According to DFT (r2SCAN), stannite-type CuMn2InSe4 (I-42m) has a formation energy of -0.74 eV per atom.